First-principles data

compound; symmetry; case; theory; result; experiment
rhombohedral tin disulfide; R-3m; -; LDA; bulk modulus 40 GPa; SnS2 (berndtite, P-3m1): bulk modulus = 29 GPa (single crystal, linear P-V fit to 5 GPa, static compression)
LaSO; Cmce; -3.6% biaxial strain in the (010) plane, other dimensions held; PET-OMAD-S (machine-learned potential); "energy relative to the unstrained cell 28.11 meV/atom; mean in-plane stress, positive in tension -6.869 GPa"; -